## bare Cu2O(111), surface Cu atom (bonded to O, and to N of the adsorbate; 0.5 Å below the adsorbate-free surface's top heavy atom) beside intact adsorbed pyridine, coverage 0.81 per nm²
PBEsol ΔSCF on r2SCAN+rVV10 geometries results
remark: its lab check passed, but had no case like this; another termination may be more stable; the surface is metastable, as it has a lower form; includes a rearrangement of the slab; less sure for a transition metal in a compound
core-level Cu 2p3/2 binding-energy shift (relative to the substrate's own line): 0.52 eV